Simulation summary

Calculations on the reaction [C6H6O3P]* + HfCl4 → Cl* + [C6H6O3P]HfCl3* at a full inhibitor layer of phenylphosphonic acid (bound by PhPO3H2 + OH* → PC6H5O3* + H* + H2O; 3.3 per nm²) on amorphous HfO2 with 6.7 OH per nm² (1.19 nm² cell) with r2SCAN+rVV10 (remark: not checked against measurements; one patch of a glass that a learned potential made; the top may be a constrained point on the way into the layer; the top of the way in, as none of the reaction's own was located) yield a transition-state energy (relative to the separated reactants) of -0.49 eV.
Calculations on H2 adsorbed on hydroxylated monoclinic ZrO2(-111), with 4.5 bridging OH per nm², carrying the product of O-H* + Ru(PhEt)(Et-chd) → O-Ru(PhEt)(Et-chd·H)* (1.33 nm² cell) with rev-vdW-DF2//r2SCAN+rVV10 (remark: not checked against measurements) yield a molecular adsorption energy (negative if bound) of -0.19 eV.
Calculations on the reaction [C7H8N]* + MoCl5 → Cl* + [C7H8N]MoCl4 at a full inhibitor layer of p-toluidine (bound by toluidine → C7H8N* + ½ H2; 5.6 per nm²) on bare (100) face of TiN (1.78 nm² cell, gas at 10 Pa) with transition-state theory on optB88-vdW//r2SCAN+rVV10 (remark: not checked against measurements; from a constrained structure, not a true saddle; the adsorbed precursor is ionized, so this holds only at about one per cell; with estimated vibrations) yield a log10 of the rate constant of the reaction from the adsorbed state in s⁻¹ (400 °C) of -50.3.
Calculations on the reaction Hf(MeCp)2Me2 → C14H19Hf* + H* (by C-H scission; Hf(MeCp)2Me2 = dimethylbis(methylcyclopentadienyl)hafnium) on Ru (0001), bare (1.57 nm² cell, gas at 10 Pa) with transition-state theory on rev-vdW-DF2//r2SCAN+rVV10 (remark: this method missed its lab check on sticking probabilities; a higher saddle may lie on the way; a lower path may exist; assumes that the H is carried off; the adsorbed molecule has a nearly broken bond; with estimated vibrations) yield a log10 of the net rate per site in s⁻¹, ignoring competing reactions (150 °C) of 4.1, a log10 of the net rate per site in s⁻¹, ignoring competing reactions (250 °C) of 4.1, a log10 of the net rate per site in s⁻¹, ignoring competing reactions (350 °C) of 4.0 and a log10 of the net rate per site in s⁻¹, ignoring competing reactions (450 °C) of 4.0.
Calculations on the reaction Cu-[C4H11Si]* + HfCl4 → Cu-HfCl3* + [C4H11Si]Cl at a full inhibitor layer of butylsilane (bound by SiH3(nBu) → SiC4H11* + ½ H2; 6.1 per nm²), less one molecule per cell, on bare Cu(111) (1.48 nm² cell, gas at 10 Pa) with transition-state theory on optB88-vdW//r2SCAN+rVV10 (remark: not checked against measurements; from a constrained structure, not a true saddle; with estimated vibrations) yield a log10 of the net rate per site in s⁻¹, ignoring competing reactions (150 °C) of -22.8, a log10 of the net rate per site in s⁻¹, ignoring competing reactions (250 °C) of -18.5 and a log10 of the net rate per site in s⁻¹, ignoring competing reactions (350 °C) of -15.5.
Calculations on the reaction Ru(cymene)(chd) → C16H21Ru* + H* (by C-H scission; Ru(cymene)(chd) = (1,3-cyclohexadiene)(p-cymene)ruthenium) on bare Mo(110) (1.12 nm² cell) with RPBE//r2SCAN+rVV10 (remark: r2SCAN+rVV10 missed its lab check on barriers; crowded by its periodic images; the adsorbed molecule has a nearly broken bond) yield an activation barrier (from the adsorbed state) of 1.79 eV.
With transition-state theory on ωB97M-V//r2SCAN+rVV10, we obtain for the reaction C4H10O3P* + H2O → BuPO3H2 + OH* at a full inhibitor layer of butylphosphonic acid (bound by BuPO3H2 + H* → PC4H10O3* + H2; 5.1 per nm²) on Si(100)-2×1:H, with a single H on every dimer atom (1.18 nm² cell, gas at 10 Pa) (remark: r2SCAN+rVV10 missed its lab check on layers' densities and losses) a Arrhenius activation energy of the reaction from the adsorbed state (250 °C) of 1.13 eV, a log10 of the rate constant of the reaction from the adsorbed state in s⁻¹ (250 °C) of 1.1, a log10 of the reverse rate constant in s⁻¹ (250 °C) of 0.4, a Arrhenius activation energy of desorption of the gaseous product (250 °C) of 1.25 eV, a log10 of the rate constant of desorption of the gaseous product in s⁻¹ (250 °C) of 8.8 and a log10 of the reaction probability per collision (250 °C) of -11.7.
Calculations on the reaction Mo(MeCp)(CO)2(NO) → Mo(MeCp)(CO)(NO)* + CO (Mo(MeCp)(CO)2(NO) = dicarbonyl(methylcyclopentadienyl)(nitrosyl)molybdenum) at a full inhibitor layer of acetic acid (bound by AcOH + OH* → C2H3O2* + H2O; 3.4 per nm²) on a-SiO2 slab with 4.1 surface OH per nm² (1.45 nm² cell, gas at 10 Pa) with transition-state theory on optB88-vdW//r2SCAN+rVV10 (remark: not checked against measurements; an unconfirmed saddle; one patch of a glass that a learned potential made; the slab has a lower form; with estimated vibrations) yield a log10 of the rate constant of the reaction from the adsorbed state in s⁻¹ (250 °C) of -6.4.
With transition-state theory on rev-vdW-DF2//r2SCAN+rVV10, we obtain for MoCl5 adsorbed on a full inhibitor layer of (dimethylamino)dimethyl(3,3,3-trifluoropropyl)silane (bound by SiMe2(C2H4CF3)(NMe2) → SiC6H13NF3* + CH3*; 1.3 per nm²), less one molecule per cell, on bare W(110) (1.48 nm² cell) (remark: not checked against measurements; with estimated vibrations) a Arrhenius activation energy of molecular desorption (400 °C) of 5.80 eV, a log10 of the rate constant of molecular desorption in s⁻¹ (250 °C) of -37.3, a log10 of the rate constant of molecular desorption in s⁻¹ (400 °C) of -24.8 and a log10 of the rate constant of molecular desorption in s⁻¹ (550 °C) of -16.9.
Calculations on MoO2Cl2 adsorbed on a full inhibitor layer of butylsilane (bound by SiH3(nBu) + H* → SiC4H11* + H2; 2.7 per nm²), less one molecule per cell, on a-Al2O3 slab with 7.2 surface OH per nm² (1.11 nm² cell, gas at 10 Pa) with transition-state theory on rev-vdW-DF2//r2SCAN+rVV10 (remark: not checked against measurements; one patch of a glass that a learned potential made; the slab has a lower form; with estimated vibrations) yield a log10 of the equilibrium fractional coverage by the intact molecule, ignoring reactions (400 °C) of -9.8.
Calculations on the reaction Hf(OiPr)4 → C12H27HfO4* + H* (by C-H scission; Hf(OiPr)4 = tetraisopropoxohafnium) on Pt (111), bare (1.67 nm² cell) with r2SCAN+rVV10 (remark: its electronic state is in doubt) yield a Bader charge of the reacting Pt atom at the transition state of -0.02 e, a Bader charge of the reacting C atom at the transition state of 0.81 e and a Bader charge of the reacting H atom at the transition state of -0.03 e.
With transition-state theory on HSE06-D3(BJ)//r2SCAN+rVV10, we obtain for the reaction O-[C6H11]* + MoO2Cl2 → O-MoOCl2(O[C6H11])* at a full inhibitor layer of 3-hexyne (bound by hexyne + H* → C6H11*; 2.8 per nm²) on native oxide of Co metal (wurtzite CoO(0001) model, 5.7 bridging OH groups per nm²) (1.40 nm² cell, gas at 10 Pa) (remark: not checked against measurements; an unconfirmed saddle; its electronic state is in doubt; with estimated vibrations) a log10 of the rate constant of the reaction from the adsorbed state in s⁻¹ (400 °C) of 1.5.
Calculations on the reaction MoO2Cl2 → MoO2Cl* + Cl* at a full inhibitor layer of acetic acid (bound by AcOH → C2H3O2* + ½ H2; 5.2 per nm²) on clean distorted cubic-phase TaN(100) (1.54 nm² cell, gas at 10 Pa) with transition-state theory on optB88-vdW//r2SCAN+rVV10 (remark: not checked against measurements; no saddle was found; the adsorbed precursor is ionized, so this holds only at about one per cell; the ideal slab's distortion is peculiar to this cell; the product can fall back, so it assumes a further step that takes 1 s; the products lie above the transition state; with estimated vibrations) yield a log10 of the net rate per site in s⁻¹, ignoring competing reactions (250 °C) of -25.0, a log10 of the net rate per site in s⁻¹, ignoring competing reactions (400 °C) of -22.8 and a log10 of the net rate per site in s⁻¹, ignoring competing reactions (550 °C) of -21.4.
Calculations on the reaction Mo(CO)6 → Mo(CO)5* + CO on rutile SnO2(110) bearing 4.7 on-top (terminal) OH and 4.7 bridging OH per square nanometre (1.29 nm² cell) with optB88-vdW//r2SCAN+rVV10 (remark: r2SCAN+rVV10 missed its lab check on barriers; sensitive to the slab's thickness) yield an activation barrier (from the adsorbed state) of 1.16 eV and a transition-state energy (relative to the separated reactants) of 0.65 eV.
With transition-state theory on r2SCAN+rVV10, we obtain for the reaction N-H* + Ru(EtCp)(NC4H4) → N-Ru(NC4H4)* + EtCpH (Ru(EtCp)(NC4H4) = (ethylcyclopentadienyl)(pyrrolyl)ruthenium) on a-Si3N4 with 4.3 NH2/nm² and 4.3 NH/nm² (1.16 nm² cell, gas at 10 Pa) (remark: this method missed its lab check on sticking probabilities; a structure isn't fully relaxed; its edge-sharing tetrahedra may be unusually reactive; one patch of a glass that a learned potential made; the product can fall back, so it assumes a further step that takes 1 s; the slab has a lower form) a log10 of the net rate per site in s⁻¹, ignoring competing reactions (350 °C) of -20.0 and a log10 of the net rate per site in s⁻¹, ignoring competing reactions (450 °C) of -16.7.
Calculations on the initial uptake of MoO2Cl2 with no inhibitor on bare Mo(110) versus hydroxylated hexagonal La2O3(0001), with 10.0 OH per nm² (precursor at 10 Pa) with transition-state theory on optB88-vdW//r2SCAN+rVV10 (no better than guessing on published processes) (remark: r2SCAN+rVV10 missed its lab check on sticking probabilities; first steps on ideal surfaces, not a film's selectivity; the slab has a lower form; this approach missed its lab check on selectivity; uptake on La2O3 may be too high; uptake on Mo(110) may be too high) yield a log10 of the uptake rate on Mo(110) over that on La2O3 (250 °C) of 0.0 and a log10 of the uptake rate on Mo(110) over that on La2O3 (400 °C) of 0.0.